First-principles data

crystal, system, method, remark, energy cost of removing a neutral fluorine atom with all atomic positions fixed [eV]
"hydroxylated monoclinic HfO2(001), with 7.6 bridging OH per nm², then modified (added HF: 0.9 per nm²)", "recoil ejection of F from the surface, kick along the outward normal to the F atom, which has 1 F-Hf bond to the surface and lies 0.08 Å below the highest atom, 1.06 nm² cell at 0 K", HSE06 on r2SCAN geometries, not checked against measurements, 6.97